Calculated properties

* monoclinic HfO2 (P21/c), W on Hf's site next to interstitial O, charge +1, spin 1/2, about C1 symmetry, nucleus: O with 1 O at 2.03 Å and 3 Hf at 2.09 to 2.19 Å, 2.03 Å from the atom with the most spin: HSE (remark: this charge is never the stable one) local p-channel spin population (PAW-sphere projection) 0.349 electrons
* tetragonal SrTiO3 (I4/mcm), Mn on Ti's site, charge -1, spin 2, about C1 symmetry, nucleus: O with 1 Ti at 1.83 Å, 1 Mn at 2.09 Å and 4 Sr at 2.65 to 2.82 Å, 2.09 Å from the atom with the most spin, mean of 2 alike: HSE (remark: some of the distortion may be the host's own) local p-channel spin population (PAW-sphere projection) 0.038 electrons
* β-Ga2O3 (C2/m), C on O's site next to Li on Ga's site, charge +1, spin 1/2, on the Ga site with 6 O at a mean 2.00 Å and the O site with 4 Ga at a mean 2.01 Å, about Cs symmetry, nucleus: O with 3 Ga at 1.83 to 1.88 Å, 2.62 Å from the atom with the most spin: HSE (remark: this charge is never the stable one) local p-channel spin population (PAW-sphere projection) 0.028 electrons
* sapphire (Al<sub>2</sub>O<sub>3</sub>), lanthanum–yttrium complex (La<sub>Al</sub>–Y<sub>Al</sub>), charge +2, spin 1, about C1 symmetry, nucleus: O with 4 Al at 1.86 to 1.99 Å, 2.55 Å from the atom with the most spin: HSE local p-channel spin population (PAW-sphere projection) 0.030 electrons
* wurtzite AlN (P63mc), Mg on Al's site next to interstitial H, charge -1, spin 1/2, about Cs symmetry, nucleus: N with 4 Al at 1.87 to 1.92 Å and 1 H at 2.14 Å, 2.14 Å from the atom with the most spin: HSE (remark: this charge is never the stable one) local p-channel spin population (PAW-sphere projection) 0.035 electrons
* wurtzite GaN (No. 186), lithium–phosphorus complex (Li<sub>Ga</sub>–P<sub>N</sub>), charge +1, spin 1/2, about C1 symmetry, nucleus: N with 1 Li at 1.88 Å and 3 Ga at 1.89 to 1.91 Å, 2.94 Å from the atom with the most spin, mean of 2 alike: HSE (remark: this charge is never the stable one) local p-channel spin population (PAW-sphere projection) 0.057 electrons
* anatase O<sub>2</sub>Ti, chromium-on-titanium substitution, charge +2, spin 1, about Cs symmetry, nucleus: O with 1 Cr at 1.62 Å and 2 Ti at 2.18 to 2.30 Å, 1.62 Å from the atom with the most spin: HSE (remark: a lower, rearranged state exists; the ground state is unsure) local p-channel spin population (PAW-sphere projection) -0.138 electrons
* baddeleyite (O<sub>2</sub>Zr), chlorine–germanium complex (Cl<sub>O</sub>–Ge<sub>Zr</sub>), charge 0, spin 1/2, on the O site with 3 Zr at a mean 2.09 Å, about C1 symmetry, nucleus: O with 3 Zr at 2.11 to 2.19 Å, 2.49 Å from the atom with the most spin: HSE (remark: this charge is never the stable one) local p-channel spin population (PAW-sphere projection) 0.027 electrons
* HfSiO4 (I41/amd), La on Hf's site next to Ti on Hf's site, charge +1, spin 1, about C1 symmetry, nucleus: O with 1 Si at 1.65 Å and 1 Hf at 2.08 Å, 7.05 Å from the atom with the most spin: HSE local p-channel spin population (PAW-sphere projection) 0.464 electrons
* ordered Hf<sub>0.5</sub>Zr<sub>0.5</sub>O<sub>2</sub> (No. 7), scandium–hydrogen complex (Sc<sub>Hf</sub>–H<sub>i</sub>), polar orthorhombic phase, Hf and Zr in alternate (001) planes, charge -1, spin 1/2, about C1 symmetry, nucleus: O with 1 H at 1.00 Å, 1 Sc at 2.16 Å, 1 Zr at 2.24 Å and 1 Hf at 2.28 Å, 3.42 Å from the atom with the most spin: HSE (remark: this charge is never the stable one) local p-channel spin population (PAW-sphere projection) 0.044 electrons
* bixbyite In<sub>2</sub>O<sub>3</sub>, zinc–zirconium complex (Zn<sub>In</sub>–Zr<sub>In</sub>), charge +1, spin 1/2, on the In site with 6 O at a mean 2.19 Å and the In site with 6 O at a mean 2.19 Å, about C1 symmetry, nucleus: O with 4 In at 2.15 to 2.27 Å, 2.66 Å from the atom with the most spin: HSE local p-channel spin population (PAW-sphere projection) 0.075 electrons
* α-quartz O<sub>2</sub>Si (No. 154), tin–copper complex (Sn<sub>Si</sub>–Cu<sub>i</sub>), charge 0, spin 1/2, about C1 symmetry, nucleus: O with 1 Si at 1.60 Å and 1 Sn at 1.96 Å, 1.96 Å from the atom with the most spin: HSE (remark: this charge is never the stable one) local p-channel spin population (PAW-sphere projection) 0.082 electrons
* alpha-quartz GeO2 (P3121), N on O's site next to N on O's site, charge -1, spin 1/2, about C1 symmetry, nucleus: O with 2 Ge at 1.72 to 1.79 Å, 5.78 Å from the atom with the most spin: HSE (remark: this charge is never the stable one) local p-channel spin population (PAW-sphere projection) 0.004 electrons
* cubic O<sub>3</sub>Y<sub>2</sub>, germanium–germanium complex (Ge<sub>Y</sub>–Ge<sub>Y</sub>), charge +1, spin 1/2, on the Y site with 6 O at a mean 2.28 Å and the Y site with 6 O at a mean 2.28 Å, about C1 symmetry, nucleus: O with 3 Y at 2.17 to 2.23 Å, 2.6 Å from the atom with the most spin: HSE (remark: this charge is never the stable one) local p-channel spin population (PAW-sphere projection) 0.052 electrons
* hexagonal La<sub>2</sub>O<sub>3</sub>, cobalt-on-lanthanum substitution, charge +2, spin 3, about Cs symmetry, nucleus: O with 1 Co at 1.79 Å and 3 La at 2.61 to 2.77 Å, 1.79 Å from the atom with the most spin: HSE (remark: a lower, rearranged state exists) local p-channel spin population (PAW-sphere projection) 0.379 electrons
* periclase (MgO), titanium–vacancy complex (Ti<sub>Mg</sub>–V<sub>Mg</sub>), charge +1, spin 1/2, about Cs symmetry, nucleus: O with 6 Mg at 2.08 to 2.14 Å, 2.94 Å from the atom with the most spin, mean of 2 alike: HSE (remark: HSE06, which gave the structure, may spread the hole too far) local p-channel spin population (PAW-sphere projection) 0.025 electrons